Calculations on La₃Rh₉Sn₃Si₂ (#189) with r2SCAN meta-GGA yield an unscreened intraband plasma energy of 2.60 eV, a lowest unscreened intraband plasma energy over electric-field directions of 1.62 eV, an energy of the lowest plasmon mode of 13.18 eV, an absorptance averaged over the solar spectrum in the opaque limit of 46 %, a daylight transmission at 10 nm thickness of 25 % and a spectral width of the hyperbolic regime of 0.00 eV. Calculations on Zr3Cu2Zn3 (P-62m) with r2SCAN meta-GGA yield a ρλ product along the least favorable axis of 35.0 ×10⁻¹⁶ Ω m². Calculations on La3Au2Zn (P4/mmm) with r2SCAN meta-GGA yield a nearest-neighbour La–Zn distance of 3.24 Å and a nearest-neighbour La–Au distance of 3.25 Å. Calculations on Cs₁₀Te₄Se (#87) with r2SCAN+rVV10 yield an electron DOS mass mde of 0.33 m_e, an effective DOS Nc (T = 300 K) of 4.8e+18 cm⁻³, an energy offset of the second conduction band from the first of 0.58 eV, a mh* of 3.4 m_e, a density of states effective mass of holes of 11 m_e and a 300 K effective density of valence-band states NV of 9e+20 cm⁻³. With r2SCAN meta-GGA, we obtain for Y3Ni2IrIn3 (P-62m) a bare plasma frequency ωpl of 3.67 eV, a root-mean-square Fermi velocity of 3.53 ×10⁵ m/s, a ρ0λ product of 14.7 ×10⁻¹⁶ Ω m², a ħω_p,min of 3.47 eV, a largest principal plasma frequency of 4.05 eV and a ρ0λ along the best axis of 11.0 ×10⁻¹⁶ Ω m². Calculations on VAt2 (P-3m1) with r2SCAN + SOC yield a magnetocrystalline anisotropy K of 0.17 MJ/m³ and a magnetocrystalline energy of 0.11 meV per magnetic atom. Calculations on the Mössbauer hyperfine parameters of 121Sb in Y₅Cu₂Sb (#140) with r2SCAN meta-GGA yield a Sb isomer shift δ (vs. InSb) of 1.79 mm/s, a Sb quadrupole coupling constant of 1.38 mm/s, an EFG tensor eigenvalue Vzz for Sb of -3.15 ×10²¹ V/m² and an EFG asymmetry parameter η at the Sb site of 0.00. With r2SCAN meta-GGA, we obtain for Ba₂(HF₂)(PF₆)F₂ (#2) an electron DOS mass mde of 0.64 m_e, an effective DOS Nc (T = 300 K) of 1.3e+19 cm⁻³, an energy offset of the second conduction band from the first of 1.49 eV, a mh* of 4.5 m_e, a density of states effective mass of holes of 12 m_e and a 300 K effective density of valence-band states NV of 1e+21 cm⁻³. With r2SCAN meta-GGA, we obtain for Dy2Be2GeO7 (P-421m) a K/G of 1.88, a longitudinal wave speed cL of 6.55 km s⁻¹, a transverse wave speed cT of 3.65 km s⁻¹, a mean sound speed of 4.07 km s⁻¹, a T_Debye of 547 K and a minimal lattice thermal conductivity (k_min) of 1.6 W m-1 K-1. With r2SCAN meta-GGA, we obtain for Cs₃Pb₂PaO₆ (#164) a nearest-neighbour Pa–O distance of 2.19 Å, a nearest-neighbour Pb–O distance of 2.19 Å and a nearest-neighbour Cs–O distance of 3.17 Å. With r2SCAN+rVV10, we obtain for the 119Sn Mössbauer spectrum of AgGaSnSe4 (I-4) an isomeric shift of Sn referred to CaSnO₃ or SnO₂ of 1.66 mm/s, a Mössbauer quadrupole splitting of tin of 0.18 mm/s, an EFG tensor eigenvalue Vzz for Sn of -2.11 ×10²¹ V/m² and an EFG asymmetry parameter η at the Sn site of 0.00. Calculations on Sr2NF (R3m) with r2SCAN meta-GGA yield a mean Sr Bader volume of 19.0 Å^3, a mean N Bader volume of 19.9 Å^3 and a mean F Bader volume of 18.3 Å^3.